CoCl2 adsorbed on Si-terminated CoSi2(111) precovered with 10.8 H per nm², 1.12 nm² cell
functional: rev-vdW-DF2
adsorbate net charge from Bader charge analysis: -1.12 e
change in work function due to adsorption: 0.25 eV
largest harmonic frequency of the adsorbed species: 284 cm^-1

H adatom on Si-terminated IrSi(011) (axes b < a < c) at an Si precoverage of 15.3 nm⁻², supercell area of 1.57 nm²
functional: rev-vdW-DF2
remark: the surface itself rearranges; the layer is metastable
adsorbate net charge from Bader charge analysis: -0.62 e
change in work function due to adsorption: -0.05 eV
largest harmonic frequency of the adsorbed species: 2057 cm^-1

SiH$_{2}$I on the Ni/Si-terminated (111) surface of NiSi at an initial Cl coverage of 6.9 atoms nm⁻², supercell area of 1.16 nm²
functional: rev-vdW-DF2
adsorbate net charge from Bader charge analysis: 0.12 e
change in work function due to adsorption: -0.14 eV
largest harmonic frequency of the adsorbed species: 2177 cm^-1

RuF5 adsorbed on the C2H5-precovered Al-terminated RuAl(100) surface (4.7 C2H5/nm²), 1.07 nm² cell
functional: rev-vdW-DF2
remark: the layer rearranges into a higher form than its reference, and a lower one may exist; it may split as it lands
adsorbate net charge from Bader charge analysis: -2.95 e
change in work function due to adsorption: 1.34 eV
largest harmonic frequency of the adsorbed species: 564 cm^-1

aniline adsorbed on Pt(111), with a quarter layer of O in fcc hollows (2×2), adsorbed without dissociation, 0.94/nm²
functional: r²SCAN+rVV10
remark: a bond of the surface opens
Q$_{Bader}$(adsorbate), net: 1.37 e
adsorbate-induced work function change: -1.29 eV

O2 adsorbed on Ru(0001) precovered with 2.9 CH2CHCH2 per nm², 1.02 nm² cell
functional: rev-vdW-DF2
remark: an adsorbed state may be short-lived
adsorbate net charge from Bader charge analysis: -0.92 e
change in work function due to adsorption: 0.35 eV
largest harmonic frequency of the adsorbed species: 636 cm^-1

NF$_{3}$(ads) on clean Pd(111), adsorbed without dissociation, 0.95/nm²
functional: r²SCAN+rVV10
remark: at best metastable, as a reacted form is lower in r2SCAN+rVV10
Q$_{Bader}$(adsorbate), net: -0.05 e
adsorbate-induced work function change: -0.21 eV

PF on Rh(100)
functional: rev-vdW-DF2
adsorbate net charge from Bader charge analysis: 0.06 e
adsorption-induced work function change at a coverage of one adsorbate per 1.16 nm²: 0.20 eV
largest harmonic frequency of the adsorbed species: 779 cm^-1

(CH3)2NNH2 on N(CH3)2-precovered Mo(110) (4.5 N(CH3)2/nm²), 1.12 nm² cell
functional: rev-vdW-DF2
remark: the layer rearranges into a higher form than its reference, and a lower one may exist
adsorbate net charge from Bader charge analysis: -0.01 e
change in work function due to adsorption: -0.38 eV
largest harmonic frequency of the adsorbed species: 3298 cm^-1

AlH3(N(CH3)3) adsorbed on Al-terminated Al3Ta(110) precovered with 7.2 CH3 per nm², supercell area of 1.4 nm²
functional: rev-vdW-DF2
remark: an adsorbed state may be short-lived; the layer has a lower arrangement that the search missed
adsorbate net charge from Bader charge analysis: -0.24 e
change in work function due to adsorption: -1.11 eV
largest harmonic frequency of the adsorbed species: 3073 cm^-1

octafluorocyclobutane adsorbed on a free monolayer of WS2, adsorbed without dissociation, 0.72/nm²
functional: r²SCAN+rVV10
Q$_{Bader}$(adsorbate), net: -0.04 e
vacuum-level change caused by the adsorbate: -0.03 eV

SiCl4 adsorbed on Si-terminated PtSi(011) (axes b < a < c) precovered with 3.8 PF3 per nm², supercell area of 1.58 nm²
functional: rev-vdW-DF2
remark: the layer has a lower arrangement that the search missed
adsorbate net charge from Bader charge analysis: 0.01 e
change in work function due to adsorption: -0.06 eV
largest harmonic frequency of the adsorbed species: 593 cm^-1